- hydroxylated wurtzite ZnO(0001), with 5.6 bridging OH per nm², reaction O-H* + InMe3 → O-InMe2* + CH4 (first ligand exchange), 1.08 nm² cell: r2SCAN+rVV10 (remark: the polar slab has an unscreened field) TS distance between the H and C atoms that become bonded 1.63 angstrom, TS distance between the In and O atoms that become bonded 2.28 angstrom, R(O-H) in the transition-state geometry, bond broken 1.07 angstrom, R(In-C) in the transition-state geometry, bond broken 2.60 angstrom, lower bound on the magnitude of the imaginary frequency at the transition state 258 cm^-1
- electron-capture-induced dissociation of vapor-phase Te(SiH₃) into SiH₃ and Te⁻: PBE0-D3(BJ)//ωB97X-D3(BJ) (remark: not checked against measurements) thermochemical onset at 0 K 0.77 eV
- a-InGaZnO₄ (cooling rate 3 K/ps), O atom (bonded to 2 Ga and 1 Zn at 1.85 to 1.93 Å), quenched structure 7, no defects: LAK on r2SCAN geometries (remark: such values missed their lab check; a learned potential made the glass) ¹⁷O C_Q 3.56 MHz
- the gas-phase dissociative ionization e⁻ + EtNH2 → CH2NH2 + CH3⁺ + 2 e⁻, parent molecule: ethylamine: ωB97M-V//ωB97X-D3(BJ) thermochemical onset at 0 K 13.21 eV
- (2×2)-O/Ru(0001) (0.25 ML, hcp hollow), O atom (bonded to H and C; donating an H bond to O) of intact adsorbed tBuCOOH, surface coverage 0.99 nm⁻²: RPBE ΔSCF on r2SCAN+rVV10 geometries (remark: its lab check passed, but had no case like this) BE(O 1s) relative to the Fermi edge with single-line experimental calibration 533.16 eV
- Al₂Ca in Fd3̄m, Cᵢ defect: r2SCAN relaxation volume V_rel calculated with a supercell of 192 lattice sites 9.1 Å3, nearest defect atom–Al distance 1.98 angstrom, Bader charge on the C point-defect atom -2.93 e
- a (001) superlattice of rock-salt SrO and BaO, 1 and 1 cation planes in turn, stress-free, space group P4mm, pseudocubic axes a ≤ b: LDA (remark: not checked against measurements; functionals disagree on whether it's polar; the cell is polar, so this may be a frozen ferroelectric's response) ionic polarization P_ion (nominal charges) 12.6 μC cm⁻²
- isolated system of one neutral fluorine atom and one neutral cobalt atom, lowest electronic state found, relative to the separated-atom limit: scalar-relativistic MP2 (remark: not checked against measurements) energy relative to the separated atoms at R = 0.9 Å 48.69 eV, energy relative to the separated atoms at R = 1 Å 27.38 eV, energy relative to the separated atoms at R = 1.1 Å 14.09 eV, energy relative to the separated atoms at R = 1.2 Å 5.720 eV, energy relative to the separated atoms at R = 1.3 Å 0.641 eV, energy relative to the separated atoms at R = 1.4 Å -2.274 eV
- Ti substituting for Al at the Σ5 (310)[001] symmetric tilt grain boundary in CsCl-type IrAl, substituting on the most open Al site, one solute atom per 0.85 nm²: r2SCAN (remark: not checked against measurements) E_seg relative to a substitutional site in bulk IrAl (negative if bound) -0.60 eV
- O-deficient site (V_O) with 2 F added, close to the a-HfO₂/a-InGa₃Zn₂O₈ interface, 1.0 Å from interface 1 on the amorphous HfO₂ side: HSE06 (remark: one site in one model; one charge is only metastable; the glass itself may hold the carrier; this method missed its lab check) thermodynamic transition level ε(+1/0) relative to the valence band maximum of amorphous InGa₃Zn₂O₈ 0.25 eV
- elementary step HCO* → CO* + H* at the Al/Sc-terminated (111) surface of Al₃Sc: r2SCAN+rVV10//rev-vdW-DF2 (remark: not checked against measurements) reaction energy at infinite separation of the adsorbed species 0.29 eV
- one HF molecule on free-standing monolayer h-BN with a ten-atom hole (two fused rings) whose 8 rim atoms each carry one H, the relaxed defect's two sides differ, and one is called the upper, in its physisorption well on the upper side: r2SCAN+rVV10 height of its centre of mass above the sheet's mid-plane 0.77 Å, lateral offset d_∥ of the centre of mass relative to the defect centre 0.10 angstrom, angle between the line from the molecule's F to its H and the normal that points away from the sheet 121 degrees, Bader charge of the molecule -0.04 e, shortest distance from the molecule's H to the sheet's H 1.74 Å, minimum distance between F of the molecule and H of the sheet 2.18 angstrom